DFT results

compound, symmetry, case, method, remark, E_form [eV]
Cd4ZnS4Te, Imm2, "neutral S vacancy (site 3 of 4), 30-atom cell, from the pure elements", BEEF-vdW, doubtful: it includes the strain energy of another functional's geometry, 2.39
Ca3Y3AgS8, R-3m, "neutral Y vacancy, 30-atom cell, from the pure elements", DFT-PBEsol, -, 5.54
In3 Sc10 Te3, P-62m, "neutral point defect Sc_{In}, 32-atom cell, μi = μi(pure element)", mBEEF, doubtful: it includes the strain energy of another functional's geometry, 2.40
Al1 Ir1 Li1 Ta1, F-43m, "neutral point defect V_{Ir}, 32-atom cell, μi = μi(pure element)", r2SCAN+rVV10, -, 6.53
As2 Si2 Ta1 V1, P4mm, "neutral point defect As_{Si}, 24-atom cell, μi = μi(pure element)", MACE-MPA-0 (machine-learned potential), -, 0.55
Ba2 Pd1 Sn3, Fmmm, "neutral point defect V_{Ba} (next to 4 Pd and 8 Sn), 24-atom cell, μi = μi(pure element)", vdW-DF2, doubtful: it includes the strain energy of another functional's geometry, 2.70
scandium(III) selenide, P-31c, "neutral point defect O_{i}, 40-atom supercell, Se-rich conditions", DFT (LDA), doubtful: it includes the strain energy of another functional's geometry, -2.24
B3 Cd5 Cl1 O9, Cm, "neutral point defect V_{O} (site 2 of 5), 36-atom cell, μi = μi(pure element)", DFT-PBEsol, -, 4.54